When an N atom (bonded to 2 C and Ti; one of 2 alike) of intact adsorbed Ti(NMe2)4 on bare (-111) surface of monoclinic ZrO2 (coverage 0.75 per nm²) is calculated with r2SCAN+rVV10, the minimum N–C bond length is 1.44 Å, the longest N–C bond length is 1.45 Å, the bonded N–Ti distance is 1.95 Å and the height relative to the topmost heavy atom of the surface before adsorption is 2.5 Å. We ran r2SCAN+rVV10 on an N atom (in a molecule with no bond to the surface; bonded to 2 C) of intact adsorbed 1,2,4-triazole on (0001)-oriented α-Al2O3 with its surface hydroxylated to 15.3 bridging OH per nm² (coverage 0.73 per nm²) and found that its minimum N–C bond length is 1.33 Å, its longest N–C bond length is 1.35 Å and its height relative to the topmost heavy atom of the surface before adsorption is 4.6 Å.